- splitting of surface-bound RhCl(CO)2 into surface-bound Rh(CO)2 and Cl on the Al/Rh-terminated (110) face of RhAl already carrying 3.0 CH3CH(CH2)CH3 adsorbates per square nanometer, slab area 1.01 × 10⁻¹⁴ cm² per cell: r2SCAN+rVV10//rev-vdW-DF2 (remark: the same calculation in rev-vdW-DF2 missed its lab check on clean surfaces' barriers; the clean surface's value is doubtful) coverage-induced shift of the transition-state energy from its clean-surface value, both relative to the gas phase 0.14 eV
- the aqueous cleavage of the Si-N bond of SiF3-NHSiH3 (a cluster model of silicon nitride) by HF, no further explicit waters, etchant at 1 mol/L, associative path: PBE0-D3(BJ)/SMD//B3LYP-D4 (remark: this method missed its lab check; ωB97M-V's Si-N barriers are far below those from measured etch rates) ΔG‡ at 25 °C (maximum rise in G from the reactants or any prior minimum) 79.2 kJ/mol, common logarithm of the transition-state theory (TST) rate per bond per second in 1 molar etchant at 25 °C -1.1
- CoAl [No. 221], bromine interstitial migration, highest saddle point for 3D diffusion, Br coordinated by 2 Co and 3 Al, host Al displaced from lattice sites: r²SCAN (remark: run without spin, though r2SCAN would give the crystal moments) net Bader charge of bromine -1.17 e, Bader atomic volume of bromine 16.6 Å3
- β-Mo2N, clean (001) surface, ordered monolayer of the amine C4H11N (R-NH2 → RNH2*, R = butyl): rev-vdW-DF2 (remark: not checked against measurements; r2SCAN+rVV10's magnetism here may be an artefact; the uncoated surface has a lower, rebuilt form; a small difference, which magnifies errors) ΔE per added molecule (3.69 → 5.54 molecules/nm², ΔE < 0 favorable) -1.1 eV
- breaking of the Si–N bond by two molecules of aqueous HF in a Si(NH2)2(OH)-NH2 cluster representing silicon nitride, 3 additional explicit water molecules, 1 M preassociated etchant, associative pathway: LC-ωPBE-D3(BJ)/SMD//B3LYP-D4 (remark: this method missed its lab check; ωB97M-V's Si-N barriers are far below those from measured etch rates) ΔG‡ at 25 °C (maximum rise in G from the reactants or any prior minimum) 51.9 kJ/mol, log10(k_Eyring/s⁻¹) per bond at 25 °C with 1 mol/L pre-associated etchant 3.7
- W/Re(2 ML)/Ru(0001) (single adatom, pseudomorphic film): GGA-PBEsol (remark: the same calculation in r2SCAN+rVV10 missed its lab check on metal adatoms; the added element's arrangement is assumed) adatom adsorption energy E_ads (gas-phase atom as zero, negative if bound) -7.096 eV
- anatase TiO2 [I41/amd], Fe on Ti's site, net spin 4 μB at charge 0 and 5 μB at charge -1: HSE generalized coordinate change ΔQ, charge states 0/-1 2.16 amu^½ Å, maximum atomic displacement between charge states 0 and -1 0.22 Å
- elementary step CH3CH(CH3)OH* → CH3C(CH3)OH* + H* on PF3-covered Ir(111) with 2.9 preadsorbed PF3 per nm², slab area 1.03 × 10⁻¹⁴ cm² per cell: harmonic transition-state theory on r2SCAN+rVV10//rev-vdW-DF2 (remark: the same calculation in rev-vdW-DF2 missed its lab check on clean surfaces' barriers; may be too fast, as any rise to the separated fragments isn't counted) log10(k_1/s⁻¹), forward step, T = 200 °C 6.4, log10(k_1/s⁻¹), forward step, T = 300 °C 7.7, log10(k_1/s⁻¹), forward step, T = 400 °C 8.6
- short-circuited TiN(111)/Al0.67Sc0.33N(0001)/TiN(111) capacitor with a wurtzite film and Ti-terminated electrodes, 8 cation planes thick, ordered alloy with zigzag chains of the rarer cation, rock-salt TiN strained to fit the film, abrupt single-domain model, with Sc in place of all the outermost cations at its top interface, polarized toward the top interface: r2SCAN+rVV10 (remark: not checked against measurements; the electrode is strained by up to 5.6%) ratio of the out-of-plane polarization in the middle of the film to that of the bulk 103 %
- bare InP(110), etch step *In + *PH2 + HF(g) → *In-F + PH3(g) (HF turning PH2 into PH3; once the site has reacted with 2 HF), 1.47 nm² cell: RPBE//r2SCAN+rVV10 (remark: not checked against measurements) ΔE_ads prior to reaction (< 0 when bound) -0.42 eV, relative energy of the separated products (separated reactants = 0) 0.17 eV, ΔE_rxn from isolated reactants to adsorbed products (before desorption) -0.40 eV
- wet-etch step in which H3PO4 in water breaks the Al-O bond of the Al2O3 cluster model Al(OH)2(H2O)-OAl(OH)2(H2O), pathway with the entering group first bound to the metal, at 1 M etchant with 3 more explicit waters: ωB97M-V/C-PCM//B3LYP-D4 (remark: this method missed its lab check; the metal has fewer neighbors than in many solids, so may react far more easily than its film; the metal may hold too few waters; ωB97M-V's barriers on metals are below measured ones; forms with a further bridge, which can be much lower, were left out) ΔG‡ at 25 °C (maximum rise in G from the reactants or any prior minimum) 56.0 kJ/mol, common logarithm of the transition-state theory (TST) rate per bond per second in 1 molar etchant at 25 °C 3.0
- amorphous In-Ga-Zn-O (In:Ga:Zn = 2:3:1), O atom (bonded to 1 In and 3 Ga; to 1 In and 2 Ga without the defect; 2.55 Å from the defect) at an O vacancy with one H 5.5 Å away (charge +1; as H on metal; the missing O was bonded to 1 In and 2 Ga; the metals nearest to the vacant site are Ga at 1.8 Å, Ga at 2.1 Å, In at 2.3 Å, Ga at 2.8 Å and Ga at 3.3 Å): r²SCAN (remark: not checked against measurements; a learned potential made the glass; without the cell's charged background, about 0.2 eV higher per unit of positive charge; with the core hole its sign may differ) initial-state contribution to the O 1s binding energy shift from the average over O atoms in the defect-free film 0.17 eV, initial-state O 1s core-level binding energy shift relative to the same atom in the defect-free structure 0.24 eV
- α-Al2O3 [No. 167], N_{O}-Ge_{Al} pair, charge-state-specific ground-state geometry: HSE (remark: the pair may not be bound; not checked against measurements) hydrostatic strain-induced shift in formation energy for charge state q = -2 at ΔV/V = -1.5%, with E_F at the valence band maximum 396 meV, hydrostatic strain-induced shift in formation energy for charge state q = -2 at ΔV/V = +1.5%, with E_F at the valence band maximum -392 meV, ΔE_form (-2% biaxial strain, (001) plane, q = -2, E_F at VBM) 934 meV, ΔE_form (+2% biaxial strain, (001) plane, q = -2, E_F at VBM) -1344 meV, formation energy at -1% strain under [100] uniaxial stress relative to the unstrained crystal, charge state -2, energetically most favourable orientation, Fermi level at the valence band maximum 138 meV, formation energy at +1% strain under [100] uniaxial stress relative to the unstrained crystal, charge state -2, energetically most favourable orientation, Fermi level at the valence band maximum -258 meV
- hydroxylated α-cristobalite SiO2(101) (single silanols, 4.9 OH/nm²), band of the bend of OH bonded to Hf (one mode per cell) at the reacting site after the step Hf-O-H* + SiH(NMe2)3 → Hf-O-SiH(NMe2)2* + HNMe2 (earlier: HfCl4 binds at O-H and loses Cl as HCl, then H2O replaces the grafted group's Cl with OH, releasing HCl (three times)), computational cell 1.6 nm² in area: r2SCAN+rVV10 (remark: the product may have lower forms; less sure, as it couples to atoms that were held) weight of the assigned motion in the band 55 %
- insertion reaction SiH(CH3)3 + SiCl2 → CH3SiH(CH3)SiCl2CH3 in the gas phase: PW6B95-D3(BJ)//ωB97X-D3(BJ) (remark: the same calculation in ωB97M-V missed its lab check on activation energies) enthalpy of activation at 298 K (singlet pathway, from separated reactants) 91.1 kJ/mol
- Ga2O3 (amorphous), H atom (neighbours Ga at 1.60 Å (which has 3 O), Ga at 1.74 Å (4 O); nearest O at 2.27 and 2.65 Å) at an O vacancy holding two H (charge +2; as one H on metal and a hydroxyl; the missing O was bonded to 3 Ga; nearest metals Ga at 1.8 Å, Ga at 1.9 Å, Ga at 2.3 Å, Ga at 3.0 Å and Ga at 3.7 Å): HSE06 on r2SCAN geometries (remark: such values missed their lab check, which had only other elements; a learned potential made the glass) ²H QCC (C_Q) 0.100 MHz, EFG tensor asymmetry 0.23